GeSi13 in R3 by r²SCAN -> bulk modulus 95 GPa
ordered Cd0.2Zn0.8O in R3m by MACE-MPA-0 (machine-learned potential) -> bulk modulus 115 GPa
Ga6P5As in Cm by GFN1-xTB (tight binding) -> bulk modulus 67 GPa
Zn2MgO3 in P3m1, same cell size and shape as CdZn2O3 by PBEsol -> bulk modulus 85 GPa
SnGe5N8 in R-3m by MACE-MPA-0 (machine-learned potential) -> bulk modulus 193 GPa
rock-salt TiN in Fm-3m by PBE -> bulk modulus 276 GPa [expt.: bulk modulus 318 GPa (rock-salt)]
ordered Sn0.5Ge0.5 in P63/mmc by PET-MAD-S 1.6 (machine-learned potential) -> bulk modulus 55 GPa
rock salt VC in Fm-3m, at a pressure of 3 GPa by PBEsol -> bulk modulus 338 GPa
VTiGe2Si2 in F222 by PET-MAD-S 1.6 (machine-learned potential) -> bulk modulus 138 GPa
CoCuGa3 in P3m1 by PET-OMat-S (machine-learned potential) -> bulk modulus 111 GPa
BaSeO3 in P21/m, same cell size and shape as SrSeO3 by PET-MAD-S 1.6 (machine-learned potential) -> bulk modulus 95 GPa
ordered PbGe0.75Sn0.25 in R3m by PET-MAD-S 1.6 (machine-learned potential) -> bulk modulus 42 GPa